According to PBEsol, tetragonal NaAgO in P4_2/mmc, tetragonal has a density of 5.558 g/cm³ and a mean distance to the nearest neighbour of 2.425 Å.
At the PBE+D3(BJ) level, trigonal stannic oxide in P-3m1, trigonal shows a density of 6.135 g/cm³, a mean distance to the nearest neighbour of 2.109 Å, a lattice constant a of 3.209 Å, a lattice constant c of 4.575 Å and a mean distance from the O site to its 3 nearest neighbours of 2.109 Å. In the lab, SnO2 (cassiterite, P42/mnm) shows a density of 6.9 g/cm³ (specific gravity).
According to PBE, HfRuTi2O8 in P2 has a density of 5.598 g/cm³, a mean distance to the nearest neighbour of 1.964 Å, a lattice constant a of 5.504 Å, a lattice constant b of 5.516 Å, a lattice constant c of 5.617 Å and a β of the conventional cell of 118.9 °.
According to PBEsol, orthorhombic SnZn2Se3 in Immm, orthorhombic has a density of 6.482 g/cm³, a mean distance to the nearest neighbour of 2.658 Å, a lattice constant a of 3.857 Å, a lattice constant b of 5.595 Å, a lattice constant c of 11.55 Å and a mean distance from the Sn site to its 6 nearest neighbours of 2.837 Å.
At the PBEsol level, rhombohedral AlBiO3 in R3c shows a density of 8.573 g/cm³, a mean distance to the nearest neighbour of 1.974 Å, a lattice constant a of 5.363 Å, a lattice constant c of 13.25 Å and a mean distance from the Al site to its 6 nearest neighbours of 1.923 Å. Measurements on it find a density of 8.201 g/cm³ (perovskite, from unit-cell volume) and a = 5.375, c = 13.393 Å (trigonal).
According to PBEsol, orthorhombic AgPt2ScO4 in Immm, orthorhombic has a density of 10.53 g/cm³, a mean distance to the nearest neighbour of 2.024 Å, a lattice constant a of 3.861 Å, a lattice constant b of 3.946 Å, a lattice constant c of 12.56 Å and a mean distance from the Sc site to its 8 nearest neighbours of 2.291 Å.
At the rev-vdW-DF2 level, orthorhombic Pb4C3Ge in Pmm2, orthorhombic shows a density of 8.809 g/cm³, a mean distance to the nearest neighbour of 2.296 Å, a lattice constant a of 2.841 Å, a lattice constant b of 3.502 Å, a lattice constant c of 17.76 Å and a mean distance from the Pb site to its first shell of neighbours of 2.647 Å.
According to PBEsol, GaFe3O6 in R3 has a density of 5.693 g/cm³, a mean distance to the nearest neighbour of 1.913 Å, a lattice constant a of 4.974 Å, a lattice constant c of 13.61 Å and a mean distance from the Ga site to its 6 nearest neighbours of 2.001 Å.
At the PBE level, cubic Co3Te4 in Fd-3m, cubic shows a density of 7.748 g/cm³, a mean distance to the nearest neighbour of 2.464 Å, a lattice constant a of 10.56 Å and a mean distance from the Te site to its 4 nearest neighbours of 2.529 Å.
According to rev-vdW-DF2, hexagonal WMo3Se8 in P-6m2, hexagonal has a density of 7.439 g/cm³, a mean distance to the nearest neighbour of 2.541 Å, a lattice constant a of 3.303 Å, a lattice constant c of 26.08 Å and a mean distance from the Se site to its 3 nearest neighbours of 2.541 Å.
According to PBEsol, CdZnO2 in P3m1 has a density of 6.310 g/cm³, a mean distance to the nearest neighbour of 2.012 Å, a lattice constant a of 3.370 Å, a lattice constant c of 5.614 Å and a mean distance from the Cd site to its 4 nearest neighbours of 2.161 Å.
According to PBEsol, trigonal BeZn3S4 in P3m1, trigonal has a density of 3.846 g/cm³, a mean distance to the nearest neighbour of 2.236 Å, a lattice constant a of 3.693 Å, a lattice constant c of 12.19 Å and a mean distance from the S site to its 4 nearest neighbours of 2.271 Å.
According to PBE, orthorhombic SnGeO4 in Imm2, orthorhombic has a density of 6.330 g/cm³, a mean distance to the nearest neighbour of 1.951 Å, a lattice constant a of 6.584 Å, a lattice constant b of 6.628 Å and a lattice constant c of 12.28 Å.
At the PBE+D3(BJ) level, PbSiAs2 in R3m shows a density of 5.641 g/cm³, a mean distance to the nearest neighbour of 2.458 Å, a lattice constant a of 3.882 Å, a lattice constant c of 26.06 Å and a mean distance from the Si site to its 4 nearest neighbours of 2.429 Å.
According to PBE+D3(BJ), trigonal Zn2Sc2S5 in P-3m1, trigonal has a density of 3.803 g/cm³, a mean distance to the nearest neighbour of 2.494 Å, a lattice constant a of 3.635 Å, a lattice constant c of 14.54 Å and a mean distance from the Sc site to its 3 nearest neighbours of 2.449 Å.
At the PBE level, rhombohedral bismuth scandate in R3m, rhombohedral shows a density of 6.624 g/cm³, a mean distance to the nearest neighbour of 2.067 Å, a lattice constant a of 5.892 Å, a lattice constant c of 7.554 Å and a mean distance from the Sc site to its 6 nearest neighbours of 2.142 Å.